Simulation summary

## orthorhombic scandium bismuth telluride Sc4Bi3Te (Pmm2), spin-orbit: if heavy
the bands' velocities (r2SCAN, with PBEsol's spin-orbit correction) results
plasma energy ħω_p calculated with r2SCAN, including any SOC shift: 2.62 eV

## tetragonal Hf2In5 intermetallic (P4/mbm)
the bands' velocities (r2SCAN, with PBEsol's spin-orbit correction) results
plasma energy ħω_p calculated with r2SCAN, including any SOC shift: 3.30 eV

## rhombohedral scandium indium telluride ScIn2Te4 (R-3m)
the bands' velocities (r2SCAN, with PBEsol's spin-orbit correction) results
plasma energy ħω_p calculated with r2SCAN, including any SOC shift: 2.28 eV

## NiIr2 (Immm)
the bands' velocities (r2SCAN, with PBEsol's spin-orbit correction) results
plasma energy ħω_p calculated with r2SCAN, including any SOC shift: 5.76 eV

## tetragonal hafnium zirconium nitride HfZrN2 (P4/mmm)
the bands' velocities (r2SCAN, with PBEsol's spin-orbit correction) results
plasma energy ħω_p calculated with r2SCAN, including any SOC shift: 8.94 eV

## tetragonal tantalum telluride Ta3Te2 (I4/mmm)
the bands' velocities (r2SCAN, with PBEsol's spin-orbit correction) results
plasma energy ħω_p calculated with r2SCAN, including any SOC shift: 3.90 eV

## tetragonal Hf2SbO2 (I4/mmm)
the bands' velocities (r2SCAN, with PBEsol's spin-orbit correction) results
plasma energy ħω_p calculated with r2SCAN, including any SOC shift: 3.17 eV

## LaThN2 (R-3m)
the bands' velocities (r2SCAN, with PBEsol's spin-orbit correction) results
plasma energy ħω_p calculated with r2SCAN, including any SOC shift: 4.82 eV